First-principles data

anatase polymorph of TiO2 with 2 In and 2 Sb incorporated substitutionally at Ti sites for every 8 formula units, lowest arrangement found, stress-free, space group P2221, the ideal anatase cell's axes a ≤ b; PBEsol (remark: the same calculation in r2SCAN+rVV10 missed its lab check); soft-mode frequency along a: 228 cm-1; soft-mode frequency along b: 228 cm-1; soft-mode frequency along c: 323 cm-1; soft-mode share of the ionic permittivity along a: 0.16; soft-mode share of the ionic permittivity along b: 0.16; soft-mode share of the ionic permittivity along c: 0.16
Ge-substituted anatase TiO2 (7 Ge on Ti sites per 8 formula units), one quasi-random cell, stress-free, space group P-42m, the ideal anatase cell's axes a ≤ b; LDA (remark: the same calculation in r2SCAN+rVV10 missed its lab check); soft-mode frequency along a: 311 cm-1; soft-mode frequency along b: 311 cm-1; soft-mode frequency along c: 493 cm-1; soft-mode share of the ionic permittivity along a: 0.58; soft-mode share of the ionic permittivity along b: 0.58; soft-mode share of the ionic permittivity along c: 0.83
TiO2 in the rutile structure with Al on 2 of the Ti sites and 1 O site left vacant in 8 formula units, lowest arrangement found, (100) film at 0% biaxial strain, space group Cm, the ideal rutile cell's axes; PBEsol (remark: the same calculation in r2SCAN+rVV10 missed its lab check; r2SCAN+rVV10 missed a lab check of how strain shifts anatase's soft mode; undoped rutile TiO2 comes out much too soft); soft-mode frequency along a: 264 cm-1; soft-mode frequency along b: 264 cm-1; soft-mode frequency along c: 129 cm-1; soft-mode share of the ionic permittivity along a: 0.16; soft-mode share of the ionic permittivity along b: 0.17; soft-mode share of the ionic permittivity along c: 0.41
Te-substituted anatase TiO2 (1 Te on Ti sites per 16 formula units), stress-free, space group P-4m2, the ideal anatase cell's axes a ≤ b; PBEsol (remark: the same calculation in r2SCAN+rVV10 missed its lab check; functionals give different space groups); soft-mode frequency along a: 108 cm-1; soft-mode frequency along b: 108 cm-1; soft-mode frequency along c: 245 cm-1
perovskite SrTiO3, (111) film clamped to the lattice of SrRuO3, space group Cc, pseudocubic axes a ≤ b ≤ c; r2SCAN+rVV10 (remark: this method missed its lab check; functionals disagree on whether it's polar; the cell is polar, so this may be a frozen ferroelectric's response; r2SCAN+rVV10 missed a lab check of how strain shifts anatase's soft mode; omits the quantum motion that keeps real SrTiO3 non-polar); soft-mode frequency along a: 31 cm-1; soft-mode frequency along b: 32 cm-1; soft-mode frequency along c: 32 cm-1; soft-mode share of the ionic permittivity along a: 0.23; soft-mode share of the ionic permittivity along b: 0.21; soft-mode share of the ionic permittivity along c: 0.21
(Al, Cl) co-doped anatase TiO2 (1 Al_Ti + 1 Cl_O in 16 f.u.), lowest arrangement found, stress-free, space group P1, the ideal anatase cell's axes a ≤ b; PBEsol (remark: the same calculation in r2SCAN+rVV10 missed its lab check; the cell is polar, so this may be a frozen ferroelectric's response); soft-mode frequency along a: 252 cm-1; soft-mode frequency along b: 185 cm-1; soft-mode frequency along c: 324 cm-1; soft-mode share of the ionic permittivity along a: 0.15; soft-mode share of the ionic permittivity along b: 0.13; soft-mode share of the ionic permittivity along c: 0.10
RP Sr3Zr2O7, (001) film at +2% biaxial strain, space group Cmc21, the ideal Ruddlesden-Popper cell's axes a ≤ b; PBEsol (remark: the same calculation in r2SCAN+rVV10 missed its lab check; the cell is polar, so this may be a frozen ferroelectric's response; r2SCAN+rVV10 missed a lab check of how strain shifts anatase's soft mode); soft-mode frequency along a: 105 cm-1; soft-mode frequency along b: 105 cm-1; soft-mode frequency along c: 146 cm-1; soft-mode share of the ionic permittivity along a: 0.13; soft-mode share of the ionic permittivity along b: 0.13; soft-mode share of the ionic permittivity along c: 0.22
perovskite SrHfO3, (110) film at -2% biaxial strain, space group Pnma, pseudocubic axes a ≤ b; PBEsol (remark: the same calculation in r2SCAN+rVV10 missed its lab check; r2SCAN+rVV10 missed a lab check of how strain shifts anatase's soft mode); soft-mode frequency along a: 173 cm-1; soft-mode frequency along b: 173 cm-1; soft-mode frequency along c: 138 cm-1; soft-mode share of the ionic permittivity along a: 0.17; soft-mode share of the ionic permittivity along b: 0.17; soft-mode share of the ionic permittivity along c: 0.18
Ruddlesden-Popper phase Sr2TiO4 with 1 Hf substituted for Ti in a cell of 4 formula units, stress-free, space group P4/m, the ideal Ruddlesden-Popper cell's axes a ≤ b; LDA (remark: the same calculation in r2SCAN+rVV10 missed its lab check); soft-mode frequency along a: 111 cm-1; soft-mode frequency along b: 111 cm-1; soft-mode frequency along c: 216 cm-1; soft-mode share of the ionic permittivity along a: 0.61; soft-mode share of the ionic permittivity along b: 0.61; soft-mode share of the ionic permittivity along c: 0.13
TiO2 anatase, (001) film clamped to the lattice of LaNiO3, space group I41/amd, the ideal anatase cell's axes a ≤ b; LDA (remark: the same calculation in r2SCAN+rVV10 missed its lab check; r2SCAN+rVV10 missed a lab check of how strain shifts anatase's soft mode); soft-mode frequency along a: 233 cm-1; soft-mode frequency along b: 233 cm-1; soft-mode frequency along c: 350 cm-1; soft-mode share of the ionic permittivity along a: 0.80; soft-mode share of the ionic permittivity along b: 0.80; soft-mode share of the ionic permittivity along c: 1
rutile TiO2 codoped with 1 Sr_Ti and 2 F_O per 16 f.u., lowest arrangement found, stress-free, space group P1, the ideal rutile cell's axes a ≤ b; r2SCAN+rVV10 (remark: this method missed its lab check; the rutile cell can't hold a distortion that may lower it; undoped rutile TiO2 comes out much too soft); soft-mode frequency along a: 34 cm-1; soft-mode frequency along b: 34 cm-1; soft-mode frequency along c: 75 cm-1; soft-mode share of the ionic permittivity along a: 0.77; soft-mode share of the ionic permittivity along b: 0.80; soft-mode share of the ionic permittivity along c: 0.39
anatase TiO2 with 2 Lu for Ti and 1 O vacancy in 16 formula units, lowest arrangement found, stress-free, space group P1, the ideal anatase cell's axes a ≤ b; PBEsol (remark: the same calculation in r2SCAN+rVV10 missed its lab check; functionals disagree on whether it's polar; the cell is polar, so this may be a frozen ferroelectric's response); soft-mode frequency along a: 53 cm-1; soft-mode frequency along b: 91 cm-1; soft-mode frequency along c: 306 cm-1; soft-mode share of the ionic permittivity along a: 0.11; soft-mode share of the ionic permittivity along b: 0.14; soft-mode share of the ionic permittivity along c: 0.12
perovskite BaTiO3:Ga,F (1 Ga_Ti + 1 F_O per 8 f.u.), lowest arrangement found, stress-free, space group Cm, pseudocubic axes a ≤ b ≤ c; r2SCAN+rVV10 (remark: this method missed its lab check; the cell is polar, so this may be a frozen ferroelectric's response); soft-mode frequency along a: 116 cm-1; soft-mode frequency along b: 116 cm-1; soft-mode frequency along c: 166 cm-1; soft-mode share of the ionic permittivity along a: 0.21; soft-mode share of the ionic permittivity along b: 0.21; soft-mode share of the ionic permittivity along c: 0.30
TiO2 in the rutile structure with Ga on 2 of the Ti sites and 1 O site left vacant in 8 formula units, lowest arrangement found, (110) film clamped to the lattice of RuO2, space group P1, the ideal rutile cell's axes a ≤ b; PBEsol (remark: the same calculation in r2SCAN+rVV10 missed its lab check; for one orientation of the dopants; the cell is polar, so this may be a frozen ferroelectric's response; r2SCAN+rVV10 missed a lab check of how strain shifts anatase's soft mode; undoped rutile TiO2 comes out much too soft); soft-mode frequency along a: 75 cm-1; soft-mode frequency along b: 75 cm-1; soft-mode frequency along c: 117 cm-1; soft-mode share of the ionic permittivity along a: 0.29; soft-mode share of the ionic permittivity along b: 0.22; soft-mode share of the ionic permittivity along c: 0.31
perovskite SrTiO3 with 2 La for Sr and 1 Sr vacancy in 8 formula units, lowest arrangement found, stress-free, space group P-4m2, pseudocubic axes a ≤ b ≤ c; LDA (remark: the same calculation in r2SCAN+rVV10 missed its lab check; omits the quantum motion that keeps real SrTiO3 non-polar); soft-mode frequency along a: 42 cm-1; soft-mode frequency along b: 42 cm-1; soft-mode frequency along c: 50 cm-1; soft-mode share of the ionic permittivity along a: 0.10; soft-mode share of the ionic permittivity along b: 0.10; soft-mode share of the ionic permittivity along c: 0.21
SrTiO3 (perovskite, 8 f.u.) with 1 Zn-for-Ti and 2 Ta-for-Ti substitutions, lowest arrangement found, stress-free, space group P1, pseudocubic axes a ≤ b ≤ c; PBEsol (remark: the same calculation in r2SCAN+rVV10 missed its lab check; the cell is polar, so this may be a frozen ferroelectric's response; omits the quantum motion that keeps real SrTiO3 non-polar); soft-mode frequency along a: 29 cm-1; soft-mode frequency along b: 82 cm-1; soft-mode frequency along c: 42 cm-1; soft-mode share of the ionic permittivity along a: 0.22; soft-mode share of the ionic permittivity along b: 0.20; soft-mode share of the ionic permittivity along c: 0.13
rutile TiO2 supercell (8 formula units) with 1 Sn substituting for Ti, (110) film at 0% biaxial strain, space group C2/m, the ideal rutile cell's axes a ≤ b; PBEsol (remark: the same calculation in r2SCAN+rVV10 missed its lab check; r2SCAN+rVV10 missed a lab check of how strain shifts anatase's soft mode; undoped rutile TiO2 comes out much too soft); soft-mode frequency along a: 42 cm-1; soft-mode frequency along b: 42 cm-1; soft-mode frequency along c: 42 cm-1; soft-mode share of the ionic permittivity along a: 0.43; soft-mode share of the ionic permittivity along b: 0.43; soft-mode share of the ionic permittivity along c: 0.17
perovskite CaTiO3 with 4 Zr for Ti in 8 formula units, one quasi-random cell, stress-free, space group P1, pseudocubic axes a ≤ b ≤ c; LDA (remark: the same calculation in r2SCAN+rVV10 missed its lab check; the cell is polar, so this may be a frozen ferroelectric's response); soft-mode frequency along a: 66 cm-1; soft-mode frequency along b: 66 cm-1; soft-mode frequency along c: 211 cm-1; soft-mode share of the ionic permittivity along a: 0.41; soft-mode share of the ionic permittivity along b: 0.11; soft-mode share of the ionic permittivity along c: 0.07
rutile-type TiO2–ZrO2 superlattice with (100) interfaces, 2 and 1 cation planes in turn, stress-free, space group Pnn2, the ideal rutile cell's axes; r2SCAN+rVV10 (remark: this method missed its lab check; the rutile cell can't hold a distortion that may lower it; the cell is polar, so this may be a frozen ferroelectric's response; undoped rutile TiO2 comes out much too soft); soft-mode frequency along a: 169 cm-1; soft-mode frequency along b: 166 cm-1; soft-mode frequency along c: 123 cm-1; soft-mode share of the ionic permittivity along a: 0.11; soft-mode share of the ionic permittivity along b: 0.23; soft-mode share of the ionic permittivity along c: 0.11
perovskite-type SrTiO3/BaTiO3 superlattice with (110) interfaces, 1 and 3 cation planes in turn, stress-free, space group Pm, pseudocubic axes a ≤ b; PBEsol (remark: the same calculation in r2SCAN+rVV10 missed its lab check; the cell is polar, so this may be a frozen ferroelectric's response; omits the quantum motion that keeps real SrTiO3 non-polar); soft-mode frequency along a: 153 cm-1; soft-mode frequency along b: 153 cm-1; soft-mode frequency along c: 145 cm-1; soft-mode share of the ionic permittivity along a: 0.22; soft-mode share of the ionic permittivity along b: 0.22; soft-mode share of the ionic permittivity along c: 0.52
rutile TiO2, (100) film strained 25% of the way to the lattice of RhO2, space group Pnn2, the ideal rutile cell's axes; PBEsol (remark: the same calculation in r2SCAN+rVV10 missed its lab check; functionals disagree on whether it's polar; the cell is polar, so this may be a frozen ferroelectric's response; r2SCAN+rVV10 missed a lab check of how strain shifts anatase's soft mode; undoped rutile TiO2 comes out much too soft); soft-mode frequency along a: 99 cm-1; soft-mode frequency along b: 103 cm-1; soft-mode frequency along c: 93 cm-1; soft-mode share of the ionic permittivity along a: 0.99; soft-mode share of the ionic permittivity along b: 0.99; soft-mode share of the ionic permittivity along c: 1
SrTiO3 (perovskite, 8 f.u.) with 1 Ga-for-Ti and 1 Ta-for-Ti substitutions, lowest arrangement found, stress-free, space group R3, pseudocubic axes a ≤ b ≤ c; r2SCAN+rVV10 (remark: this method missed its lab check; functionals disagree on whether it's polar; the cell is polar, so this may be a frozen ferroelectric's response; omits the quantum motion that keeps real SrTiO3 non-polar); soft-mode frequency along a: 52 cm-1; soft-mode frequency along b: 52 cm-1; soft-mode frequency along c: 52 cm-1; soft-mode share of the ionic permittivity along a: 0.14; soft-mode share of the ionic permittivity along b: 0.14; soft-mode share of the ionic permittivity along c: 0.14
Ruddlesden-Popper Sr3Ti2O7 with 2 Sr replaced by K and 2 Ti replaced by Ta per 2 formula units, lowest arrangement found, stress-free, space group C2, the ideal Ruddlesden-Popper cell's axes a ≤ b; r2SCAN+rVV10 (remark: this method missed its lab check); soft-mode frequency along a: 124 cm-1; soft-mode frequency along b: 96 cm-1; soft-mode frequency along c: 402 cm-1; soft-mode share of the ionic permittivity along a: 0.10; soft-mode share of the ionic permittivity along b: 0.14; soft-mode share of the ionic permittivity along c: 0.33
rutile-type TiO2–SnO2 superlattice with (110) interfaces, 2 and 1 cation planes in turn, stress-free, space group P2/m, the ideal rutile cell's axes a ≤ b; LDA (remark: the same calculation in r2SCAN+rVV10 missed its lab check; the rutile cell can't hold a distortion that may lower it; undoped rutile TiO2 comes out much too soft); soft-mode frequency along a: 202 cm-1; soft-mode frequency along b: 202 cm-1; soft-mode frequency along c: 43 cm-1; soft-mode share of the ionic permittivity along a: 0.35; soft-mode share of the ionic permittivity along b: 0.42; soft-mode share of the ionic permittivity along c: 0.83